Simulation summary

PBEsol gives Na2BaSrSb2 in P-4m2 (on the lattice of Na2BaSrAs2) a theoretical band gap of 1.14 eV. evGW@r2SCAN predicts that Na<sub>4</sub>Be<sub>4</sub>AsP<sub>3</sub> in I4mm (at 3 GPa) has a theoretical band gap of 2.65 eV.